Computed values

Calculations on the nickel bismuth telluride NiBiTe (P3m1) with DFT (PBEsol) yield a DOS within ~0.2 eV of EF of 0.415 states/eV per atom and an average electron speed at the Fermi level of 7.557 10⁵ m/s.